Calculated properties

tetragonal LaOPZn (101) surface (space group P4/nmm), thickness t = 3.6 Å; HSEsol+SOC; calculated lowest direct bandgap: 2.596 eV [experiment: bulk LaOPZn (P4/nmm): band gap 1.5 eV (approximate)]